{"compound": "tetragonal AgGa2NaS4", "space_group": "I-4", "method": "PBEsol+D3", "ΔEf [eV/atom]": -0.84}
{"compound": "tetragonal ordered CsNa0.5Li0.5S", "space_group": "P-4m2", "method": "PBEsol", "static relative permittivity": 11.4}
{"compound": "monoclinic F6H3K2Na", "space_group": "C2/m", "method": "r2SCAN", "relative permittivity εr (electronic contribution, averaged over directions)": 1.693, "long-wavelength refractive index n∞ averaged over polarisation directions": 1.301}
{"compound": "hexagonal BaO", "space_group": "P6_3/mmc", "method": "vdW-DF3-opt1", "computed Eg [eV]": 2.08, "observed": "BaO (rocksalt, Fm-3m): band gap 4.0 eV"}
{"compound": "orthorhombic MgNiZn", "space_group": "Imma", "system": "fixed MgIrZn cell", "method": "rSCAN", "mean density of states in a window of roughly ±0.2 eV centred on EF [states/eV per atom]": 0.421}
{"compound": "B19 PtV", "space_group": "Pmma", "method": "PBEsol", "remark": "without LO-TO splitting", "highest optical phonon frequency at Γ [cm^-1]": 266}
{"compound": "CdIn2GeSbAs3", "space_group": "Cm", "system": "+0.75% uniaxial strain along [010]", "method": "SevenNet-l3i5 (machine-learned potential)", "strain energy per atom [meV/atom]": 0.249, "uniaxial stress σ (positive in tension) [GPa]": 0.361}
{"compound": "tetragonal CGe2", "space_group": "I-4m2", "method": "PET-MAD-S 1.6 (machine-learned potential)", "V/N [Å³/atom]": 15.0}